Simulation summary

- zirconium disilicide (ZrSi$_{2}$) in #63, Cl$_\text{i}$, another low site, Cl takes a site of Si and pushes that atom out, Cl next to 2 Zr and 7 Si, host Si displaced off the lattice sites, 0.58 Å from the nearest ideal Si site: r2SCAN (remark: not checked against measurements) E − E$_{ref}$ (no ZPE, ref. = most stable site in r2SCAN, with Cl adjacent to 2 Zr + 7 Si and host Si moved off-lattice) 0.03 eV
- F/NH-terminated β-Si$_{3}$N$_{4}$(0001) (6.0 F/nm², 6.0 NH/nm²), etch step (*N)2SiF2 + FNO(g) → (*N)SiF3 + *N(NO) (FNO breaking the Si-N back bond; once the site has reacted with 1 HF; the site also has a dative bond to *NH2), 1.50 nm² cell: HSE06-D3(BJ)//r2SCAN+rVV10 (remark: not checked against measurements) E$_{ads}$ of the reactant (negative if bound) -0.24 eV, product energy relative to the separated reactants 0.26 eV
- hydroxylated α-Al2O3(0001), with 15.3 bridging OH per nm², surface Al atom (bonded to 5 O; 1.4 Å below the adsorbate-free surface's top heavy atom; one of 2 alike) beside reacted MoCl5 (turned into Cl5HMoO (with OH from the slab, with no bond to the surface)), coverage 0.73 per nm²: r2SCAN ΔSCF on r2SCAN+rVV10 geometries (remark: its lab check passed, but had no case like this; its calibration, in a metal, may not carry over; other products may be lower) Al 2p3/2 binding energy (referenced to the vacuum level of the adsorbate-free surface, calibrated to one measured line) 77.93 eV
- reaction NiCp2* + H* → Ni(Cp)* + CpH* on Al-terminated Ni2Al3(10-11): RPBE//rev-vdW-DF2 (remark: this method puts whole depositions too far uphill) surface reaction energy ΔE, each adsorbate in its own cell -2.62 eV
- Sn in I41/amd, white-tin-type structure, in shear on (010) along [100], other stresses relaxed: r2SCAN minimum eigenvalue of the acoustic tensor at 14% shear strain 6.0 GPa
- zinc-blende gallium monoarsenide in #216, Pd$_\text{Ga}$, net spin 2 μB at charge -1 and 1 μB at charge -2: HSE06 (remark: the spin is unsure; such values missed their lab check) luminescence band width at 0 K for capture of a hole by the defect with charge -2 0.11 eV
- the gas-phase ligand exchange Ir(Me-amd)(CO)2 + Si2H6 → IrH(CO)2 + CH3NC(CH3)N(CH3)SiH2SiH3, Me-amd: N,N'-dimethylacetamidinate: transition-state theory with Eckart tunneling on r2SCAN-D4//ωB97X-D3(BJ) (remark: not checked against measurements) log10 k at 100 °C (high-pressure limit, k in cm³ molecule⁻¹ s⁻¹) -26.0, log10 k at 200 °C (high-pressure limit, k in cm³ molecule⁻¹ s⁻¹) -22.2, log10 k at 300 °C (high-pressure limit, k in cm³ molecule⁻¹ s⁻¹) -20.3, log10 k at 400 °C (high-pressure limit, k in cm³ molecule⁻¹ s⁻¹) -19.5
- amorphous InGaZnO4 of low density (5.53 g/cm³), O atom (bonded to 1 In and 3 Zn; 2.95 Å from the defect) at an O vacancy with one H 2.6 Å away (charge -1; as H on metal; the missing O was bonded to 2 In and 1 Zn; the metals nearest to the vacant site are In at 1.5 Å, In at 1.9 Å, Zn at 3.3 Å, Zn at 3.4 Å and Zn at 3.5 Å): r2SCAN (remark: such values missed their lab check; a learned potential made the glass; the structure isn't a minimum in HSE06; metals trap two of the electrons, and in HSE06 such forms are almost never as stable as charge +1) ¹⁷O NMR quadrupolar coupling parameter C_Q 2.34 MHz, EFG tensor asymmetry 0.53
- outward migration of boron at Ru(10$\bar{1}$1), 1.5 B atoms/nm², from its most stable site 2.15 to 4.3 Å deep to that up to 2.15 Å deep: BEEF-vdW on rescaled rev-vdW-DF2 geometries (remark: not checked against measurements) overall energy barrier without zero-point correction 1.57 eV
- rock-salt TaC in Fm-3m, Ru on Ta's site: PBEsol (remark: not checked against measurements) ΔE$_{f}$ at a hydrostatic volume change ΔV/V$_{0}$ = -1.5% -59 meV, ΔE$_{f}$ at a hydrostatic volume change ΔV/V$_{0}$ = +1.5% 54 meV, strain-induced change in formation energy, (001) biaxial strain of -2% -157 meV, strain-induced change in formation energy, (001) biaxial strain of +2% 105 meV, ΔE$_{f}$ at -1% strain under uniaxial stress along [100] -29 meV, ΔE$_{f}$ at +1% strain under uniaxial stress along [100] 24 meV
- wurtzite ZnO in P63mc, Ag on Zn's site next to N on O's site, charge +3, spin 1/2, about Cs symmetry, nucleus: Zn with 3 O at 1.89 to 1.93 Å, 2.82 Å from the atom with the most spin, mean of 2 alike: r2SCAN on HSE06 geometries eQV_zz/h (⁶⁷Zn) 53.9 MHz, Voronoi atomic spin population ρ 0.010 electrons
- gaseous phosphorus trichloride (PCl3), Cl atom (bonded to P; one of 3 alike), isolated molecule: all-electron r2SCAN ΔSCF on r2SCAN+rVV10 geometries Cl 2p3/2 BE shift (reference: Cl attached to H in HCl vapor) -0.97 eV
- regular Si-O bond near the interface of HfO$_{2}$/SiO$_{2}$ on Si(110), 1.0 Å into the amorphous SiO2 from interface 1, the upper (110) face of Si against SiO2, total charge 0, reaction: among the atoms of Si-O + H2O, a step that breaks O-H and forms O-H, O-Hf and Si-O: RPBE (remark: one path at one site in one model; a more direct path may be much lower; may include a change elsewhere in the stack; not checked against measurements) forward energy barrier 0.70 eV, energy of the transition state relative to the final state 0.31 eV
- hydroxylated MgO(111) substrate with 13.1 × 10¹⁴ bridging OH groups/cm², surface O atom (bonded to 3 Mg, and to B of the adsorbate; 0.3 Å above the adsorbate-free surface's top heavy atom) beside intact adsorbed BCl3, coverage 1.09 per nm²: r2SCAN+rVV10 (remark: a bond of the surface opens) shortest O-Mg bond distance 2.13 Å, maximum O–Mg bond length 2.20 Å, O(surface)-B(adsorbate) bond distance 1.36 Å
- wurtzite GaN in P63mc, Ca on Ga's site next to Mn on Ga's site, net spin 2 μB at charge +1 and 3 μB at charge 0: HISS (remark: from an extrapolated curve; such barriers missed their lab check, and real ones can be far lower) electron capture barrier E$_{b}$ (classical, CCD, initial charge state q = +1) 1.75 eV
- monoclinic hafnium dioxide in #14, Mg$_\text{Hf}$–v$_\text{O}$, on the O site with 3 Hf neighbours at a mean 2.08 Å, net spin 1 μB at charge -1 and 0 μB at charge -2, in a metastable form at charge -2: HSE06 (remark: the host also self-traps holes; such energies were too low in their lab check) vertical emission energy for radiative capture of a hole by the defect in charge state -2 4.04 eV